| compound | system | theory | remark | log10 k_HPL at 100 °C (k in cm³/molecule/s) | log10 k_HPL at 200 °C (k in cm³/molecule/s) | log10 k_HPL at 300 °C (k in cm³/molecule/s) | log10 k_HPL at 400 °C (k in cm³/molecule/s) |
|---|---|---|---|---|---|---|---|
| gas-phase proton-transfer reaction TiBr3F + HF → TiBr2F2 + HBr | - | transition-state theory with Eckart tunneling on PW6B95-D3(BJ)//ωB97X-D3(BJ) | the same calculation in ωB97M-V missed its lab check on rates | -18.0 | -17.0 | -16.3 | -15.8 |
| gas-phase protolysis MoHCp(CO)3 + HCl → MoCpCl(CO)3 + H2 | - | transition-state theory with Eckart tunneling on PBE0-D3(BJ)//ωB97X-D3(BJ) | the same calculation in ωB97M-V missed its lab check on rates | -33.1 | -28.8 | -25.9 | -23.9 |
| vapor-phase exchange reaction [Sn(N(CH3)2)4] + Al(CH3)3 → [Sn(N(CH3)2)3(CH3)] + [Al(N(CH3)2)(CH3)2] | - | transition-state theory with Eckart tunneling on PBE0-D3(BJ)//ωB97X-D3(BJ) | not checked against measurements; overstated, as the saddle lies below the reactants | -9.9 | -10.9 | -11.7 | -12.2 |
| the gas-phase protolysis Ti(NH2)2Br2 + NH3 → Ti(NH2)3Br + HBr | - | transition-state theory with Eckart tunneling on PW6B95-D3(BJ)//ωB97X-D3(BJ) | the same calculation in ωB97M-V missed its lab check on rates | -22.2 | -20.3 | -19.1 | -18.2 |
| gas-phase activation of HI by Ir(Me-amd)(CO)2 to give the oxidative addition product IrH(Me-amd)I(CO)2 | Me-amd: N,N'-dimethylacetamidinate | transition-state theory with Eckart tunneling on PW6B95-D3(BJ)//ωB97X-D3(BJ) | the same calculation in ωB97M-V missed its lab check on rates; overstated, as the saddle lies below the reactants; may be far slower at low pressure | -13.9 | -14.0 | -14.0 | -13.9 |
| protolytic cleavage of a ligand from HfF4 by CH3CH(CH3)OH yielding Hf(CH3CH(CH3)O)F3 and HF in the gas phase | - | transition-state theory with Eckart tunneling on ωB97M-V//ωB97X-D3(BJ) | this method missed its lab check on rates; overstated, as the saddle lies below the reactants | -13.7 | -13.7 | -14.0 | -14.1 |
| gas-phase protolysis Hf(N(CH3)2)4 + (CH3)2NNH2 → Hf(CH3N(CH3)NH)(N(CH3)2)3 + HN(CH3)2 | - | transition-state theory with Eckart tunneling on ωB97M-V//ωB97X-D3(BJ) | this method missed its lab check on rates; overstated, as the saddle lies below the reactants | -13.9 | -14.4 | -14.7 | -14.9 |
| gas-phase abstraction Rh(EtCp)(CO)2 + CH3 → Rh(cyclo[C(CHCH3)CHCHCHCH])(CO)2 + CH4 | - | transition-state theory with Eckart tunneling on PBE0-D3(BJ)//ωB97X-D3(BJ) | not checked against measurements | -15.8 | -15.3 | -15.0 | -14.6 |